DFT results

formula & space group & method & CIELAB lightness L* & CIE 1976 a* coordinate & CIE 1976 b* coordinate & CIELAB chroma C* \\
\hline
IrTi$_6$C$_4$ & #63 & r2SCAN meta-GGA & 76 & -1 & 1 & 1 \\
RuI$_2$Cl & #38 & r2SCAN+rVV10 & 62 & -2 & -1 & 3 \\
B2 NiAl & Pm-3m & r2SCAN meta-GGA & 66 & 2 & -17 & 17 \\
AgNiY$_4$ & #216 & r2SCAN meta-GGA & 80 & -1 & -3 & 3 \\
IrNi$_3$La$_2$Si$_4$ & #99 & r2SCAN meta-GGA & 74 & -1 & 8 & 8 \\
ZnAgBa & #194 & r2SCAN meta-GGA & 85 & 1 & 4 & 4 \\
AlGa$_6$Zr & #65 & r2SCAN meta-GGA & 87 & 0.00 & 0.00 & 0.00 \\
Ca2Au3Zn2 & C2/m & r2SCAN meta-GGA & 86 & 0.00 & 3 & 3 \\
Zn$_2$AuMg$_3$ & #123 & r2SCAN meta-GGA & 94 & 0.00 & 2 & 2 \\
Bi$_4$Pd$_4$Sr$_3$ & #71 & r2SCAN+rVV10 & 71 & 3 & 8 & 8 \\
Al$_3$Au$_3$Sr & #59 & r2SCAN meta-GGA & 81 & 9 & 11 & 14 \\
Hf$_4$C$_2$S & #166 & r2SCAN meta-GGA & 72 & 4 & 10 & 10 \\
Ag$_5$Ba & #191 & r2SCAN meta-GGA & 88 & -1 & 7 & 7 \\
GaGeSb & P-3m1 & r2SCAN+rVV10 & 72 & 2 & -3 & 3 \\
CoZr$_4$Si & #124 & r2SCAN meta-GGA & 79 & 1 & 2 & 3 \\
Sn$_3$AlPd$_4$Ca$_2$ & #115 & r2SCAN meta-GGA & 85 & -7 & 13 & 15 \\
Co$_2$TaMg & #123 & r2SCAN meta-GGA & 76 & -1 & 4 & 4 \\
AuPtY$_2$ & #225 & r2SCAN meta-GGA & 65 & 14 & 6 & 15 \\
Zn$_2$Ag$_5$Sr & #71 & r2SCAN meta-GGA & 93 & -1 & 4 & 4 \\
TaHf$_2$Si$_2$ & #127 & r2SCAN meta-GGA & 74 & 1 & 3 & 3 \\
Pd$_2$IrLa$_4$ & #12 & r2SCAN meta-GGA & 75 & 1 & 6 & 6 \\
ZrLi$_2$P$_2$ & #164 & r2SCAN meta-GGA & 73 & -7 & 22 & 23 \\
rock salt VN & - & r2SCAN meta-GGA & 72 & 4 & 1 & 4 \\
Sn$_3$InMg$_2$ & #123 & r2SCAN meta-GGA & 94 & -1 & 2 & 2 \\